## alpha-Al<sub>2</sub>O<sub>3</sub>, O interstitial, total magnetic moment 0 μB for q = 0 and 1 μB for q = -1
HSE06 results
remark: one charge is never the lowest (negative U)
mass-weighted structural difference ΔQ = (Σ m<sub>i</sub> ΔR_i²)^½ between charge states 0 and -1: 2.78 amu^½ Å
peak atomic displacement for the 0/-1 charge-state pair: 0.31 Å